- single As vacancy near where HfO2 meets the In-terminated (001) face of InAs, 1.9 Å deep in InAs, measured from interface 1 (upper cation-terminated (001) face of InAs against HfO2), 4 In neighbours: hybrid DFT (HSE06) (remark: one site in one model) net spin polarization N↑ − N↓ in charge state +3 0.00 μB, minimum indium–indium separation across the vacancy in the +3 charge state 5.12 Å
- Zn_i point defect near the interface of a-HfO2 on a-In3GaZn2O8, 2.9 Å into the amorphous HfO2 from interface 2, bonded to 5 O at charge +2: hybrid DFT (HSE06) (remark: one site in one model) net spin polarization N↑ − N↓ in charge state +2 0.00 μB, Zn–O bond length, the shortest bond of the Zn atom, in charge state +2 1.944 Å, atomic charge of Zn in the intrinsic atomic orbital basis, charge state +2 1.52 e
- interstitial B near the interface of HfO2/SiO2 on Si(001) (model 2), 0.0 Å into the amorphous SiO2 from interface 3, the second interface of SiO2 with HfO2, bonded to 2 O at charge +3, bonded to 2 Hf + 1 O at charge -1: hybrid DFT (HSE06) (remark: one site in one model; its depth differs with its charge) net spin polarization N↑ − N↓ in charge state +3 0.00 μB, B–O bond length, the shortest bond of the B atom, in charge state +3 1.231 Å, atomic charge of B in the intrinsic atomic orbital basis, charge state +3 0.79 e
- V_C near the interface of SiO2 on the 4H polytype of SiC, (1-100) face, in 4H-SiC, 5.6 Å from interface 2, site coordinated by 4 Si: hybrid DFT (HSE06) (remark: one site in one model) net spin polarization N↑ − N↓ in charge state -2 0.00 μB, minimum silicon–silicon separation across the vacancy in the -2 charge state 2.42 Å
- interstitial H near the interface of SiO2 on GaN(1-100), 2.9 Å into the amorphous SiO2 from interface 2, bonded to 1 O at charge +1, bonded to 2 Ga at charge -1: hybrid DFT (HSE06) (remark: one site in one model) net spin polarization N↑ − N↓ in charge state 0 1 μB, atomic charge of H in the intrinsic atomic orbital basis, charge state 0 0.01 e, peak single-atom spin from Hirshfeld population analysis, on H, in the 0 charge state 0.88 μB
- silicon on the gallium site near the interface of a-Al2O3 on a-InGaZnO4, 0.3 Å from interface 2 in a-InGaZnO4, coordinated by 5 O: hybrid DFT (HSE06) (remark: one site in one model) net spin polarization N↑ − N↓ in charge state +3 0.00 μB, Si–O bond length, the shortest bond of the Si atom, in charge state +3 1.602 Å, atomic charge of Si in the intrinsic atomic orbital basis, charge state +3 1.77 e
- one Si atom on free-standing graphene with a four-atom hole (one C and its three neighbours), at the landing position: rev-vdW-DF2 on r2SCAN+rVV10 geometries (remark: bonds of the sheet break open; the spin state depends on the k-mesh) total magnetization 0.00 μB
- an As vacancy with added NH near the interface of Al2O3 on As-terminated In0.5Ga0.5As(001), 1.1 Å into the In0.5Ga0.5As from interface 1, the upper As-terminated (001) face of In0.5Ga0.5As against Al2O3: hybrid DFT (HSE06) (remark: one site in one model) net spin polarization N↑ − N↓ in charge state 0 1 μB, peak single-atom spin from Hirshfeld population analysis, on In, in the 0 charge state 0.39 μB